Simulation summary

crystal & symmetry & system & method & remark & result \\
\hline
Mo (molybdenum) & Im-3m, #229 & Cu-F complex (substitutional Cu and off-center substitutional F on two Mo sites), supercell with 108 lattice sites & DFT (r2SCAN) & this method missed its lab check on indium's pairs in Cu and Ag; may include binding to the vacancy beside F; the interaction reaches far, so further shells and periodic images may matter & binding energy Eb in the most energetically favorable arrangement identified (positive values indicate attraction) 0.556 eV \\
NiAl (nickel monoaluminide) & Pm-3m, #221 & pair of substitutional Mn on the Al site and off-centre substitutional O on the Ni site, CsCl structure, supercell of 108 lattice sites, interatomic distance 3.24 Å, site-to-site distance 2.48 Å, 1 shared host neighbour(s), O bonded to 4 Al and 1 Ni & RPBE on rescaled r²SCAN geometries & not checked against measurements; may include binding to the vacancy beside O & E_bind (> 0 attractive, < 0 repulsive) 0.001 eV \\
RuAl & Pm-3m & Si-O pair (Si on Al's site and interstitial O), CsCl type structure, 108-site supercell, 4.46 Å apart, sharing no host neighbours, O beside 2 Al and 2 Ru & PBEsol on rescaled r²SCAN geometries & not checked against measurements & E_bind (> 0 attractive, < 0 repulsive) 0.001 eV \\
Ru (ruthenium) & P6_3/mmc, #194 & B_i-H_i defect pair, supercell: 96 sites, separation: 4.26 Å, shared host neighbors: none, Ru neighbors: 6 for B, 6 for H & RPBE on rescaled r²SCAN geometries & not checked against measurements & E_bind (> 0 attractive, < 0 repulsive) 0.021 eV \\
Zn single atom + V_S(top) in free-standing 1T-TiS2 monolayer & - & - & HSE06+rVV10 on r²SCAN+rVV10 geometries & the same calculation in r2SCAN+rVV10 missed its lab check & adsorption energy at the most stable site, relative to the isolated atom (positive = bound) 1.07 eV; ΔETS for atom permeation, referenced to the gas-phase atom 0.55 eV; relative energy of the deepest site (zero: adatom on pristine sheet) -0.37 eV; energy difference between the penetration transition state and an adatom on the pristine sheet, positive if the transition state is higher 1.25 eV \\
Cu (copper) & Fm-3m, #225 & substitutional Ta-F pair (both on Cu sites), supercell with 108 lattice sites & DFT (r2SCAN) & this method missed its lab check on indium's pairs in Cu and Ag; the interaction reaches far, so further shells and periodic images may matter & binding energy Eb in the most energetically favorable arrangement identified (positive values indicate attraction) 0.582 eV \\
CuAl2 (copper dialuminide) & I4/mcm, #140 & C_i-F_i defect pair, θ phase, 96-atom host supercell, pair separation 3.85 Å, 1 common host neighbor, C coordinated by 5 Al and F by 2 Al & PBEsol on rescaled r²SCAN geometries & not checked against measurements; the interaction reaches far, so further shells and periodic images may matter & E_bind (> 0 attractive, < 0 repulsive) 0.214 eV \\
one S atom on suspended monolayer hexagonal BN with a tetravacancy of one B and its three bonded neighbours & - & - & RPBE-D3(0) on r²SCAN+rVV10 geometries & barely checked against measurements & Eb (most stable site, vs. free atom, positive when bound) 5.01 eV; ΔE vs a pristine-sheet adatom (deepest site) -4.29 eV \\
one Sc atom on suspended single-layer 1H-WS2 with a vacancy cluster of one W plus its six nearest-neighbour S atoms & - & - & rev-vdW-DF2 on r²SCAN+rVV10 geometries & the same calculation in r2SCAN+rVV10 missed its lab check; the empty opening is metastable & adsorption energy at the most stable site, relative to the isolated atom (positive = bound) 7.45 eV; ΔETS for atom permeation, referenced to the gas-phase atom -7.17 eV; relative energy of the deepest site (zero: adatom on pristine sheet) -5.64 eV; energy difference between the penetration transition state and an adatom on the pristine sheet, positive if the transition state is higher -5.36 eV \\
one W atom on free-standing pristine monolayer 1T-PtSe2 & - & - & rev-vdW-DF2 on r²SCAN+rVV10 geometries & the same calculation in r2SCAN+rVV10 missed its lab check; may not be converged; at its deepest site the atom has taken the place of one Pt, which it pushed off & adsorption energy at the most stable site, relative to the isolated atom (positive = bound) 6.01 eV \\